Computed values

formula; space group; case; theory; remark; result; observed
RbBeAs; C2/m; -; HSE06; -; magnetization M 0.00 Bohr magnetons per atom; -
rhombohedral PbZrO3; R3c; -; r2SCAN; -; ε(0) 59.0; PbZrO3 (orthorhombic): static permittivity 80 (ceramic, 298 K, approximate value)
LiMnAuTe2; P3m1; -; r2SCAN+rVV10; -; "maximum local magnetic moment 4.32 Bohr magnetons; magnetization 0.00 T; energy advantage of parallel spin alignment over the best alternative arrangement -65 meV per magnetic atom"; -
SrTaF7; P21/m; -; r2SCAN; -; "direction-averaged phonon thermal conductivity of the isotopically pure crystal at room temperature from the Boltzmann transport equation with r2SCAN 1.13 W/m·K; Γ_4ph/Γ_total of heat-carrying phonons at room temperature (r2SCAN, BTE) 21 %"; -
POF3; P-3m1; -; r2SCAN+rVV10; -; formation energy -2.67 eV atom⁻¹; -
LiBeSb; P63mc; -; r2SCAN; -; average electron effective mass 0.36 mₑ; -
ZrBeSi; P63/mmc; -; anisotropic Eliashberg theory in PBEsol; -; superconducting critical temperature Tc (anisotropic Migdal–Eliashberg) 0.0 K; -
NaIrS2; Fd-3m; -; r2SCAN+rVV10; -; magnetization M 0.00 Bohr magnetons per atom; -
Li2MgHfS4; I-4; -; r2SCAN; -; formation energy -1.61 eV atom⁻¹; -
AuGaO3; Pmma; gap: HSE06, wavelength: 589, thickness: 500; PBE with spin-orbit coupling, by independent particles and with the shift to HSE06's gap, where absorption reaches 1 per μm; by direct transitions alone, 0.22 eV above the indirect gap; photon energy at α = 1 × 10⁴ cm⁻¹ including spin-orbit coupling (SOC) 2.94 eV; -
LaPtH4; Immm; -; r2SCAN+rVV10; -; "spin polarization of the current (negative for minority spin) 0.0 %; √⟨v_F²⟩ 3.99 10⁵ m/s; minimum plasma frequency over all directions 2.44 eV; ρ0λ 19.6 10⁻¹⁶ Ω m²; ρλ along the best axis 13.6 10⁻¹⁶ Ω m²; resistivity scaling figure of merit ρ0 × λ (worst axis) 30.4 10⁻¹⁶ Ω m²"; -
SnO; Pmn21; -; r2SCAN, of the electrons alone; -; "double refraction 0.356; refractive index n 2.516"; SnO (P4/nmm): refractive index 2.78 (at 589 nm)
Rb2H(OH); Cm; gap: HSE06, wavelength: 589, thickness: 500; r2SCAN+rVV10 with independent particles and HSE06's gap, at 589 nm; -; "refractive index n at 589 nm (below the direct band gap) 1.65; double refraction at 589 nm (if that is longer than the direct-gap wavelength) 0.038"; -
RbY2CuO4; R-3m; temperature: 300; Boltzmann equation in PET-MAD, on a structure that the potential relaxed and DFT didn't; -; "isotropic average of the lattice thermal conductivity κl at room temperature from MLP-based BTE calculations 5.02 W/m·K; largest principal value of the lattice thermal conductivity tensor at room temperature (machine learning interatomic potential, phonon BTE) 6.21 W/m·K; lattice thermal conductivity along the least conductive direction at room temperature (BTE, machine-learned potential) 2.64 W/m·K; κph anisotropy ratio (max/min, 300 K, MLFF + BTE) 2.35; directionally averaged lattice thermal conductivity κL of the isotopically pure crystal at room temperature from the phonon BTE with an ML potential 5.05 W/m·K; average phonon linewidth-to-frequency ratio at room temperature from the Boltzmann transport equation with a machine-learned interatomic potential 2.9 %"; -
rock-salt TiC; Fm-3m; -; PBEsol, quasi-harmonic to first order; -; "orientationally averaged linear TEC α at room temperature (GGA-PBEsol) 5.7 ppm/K; linear thermal expansivity α averaged from 300 K to 1000 K using the PBEsol functional 7.3 ppm/K; Grüneisen γ (PBEsol, 300 K) 1.56; PBEsol temperature derivative of pressure at constant volume at room temperature 4.42 MPa/K"; linear thermal expansion coefficient 7.4 10⁻⁶/K (mean value)
Zr2SeS2; Cc; -; r2SCAN; -; magnetization M 0.00 Bohr magnetons per atom; -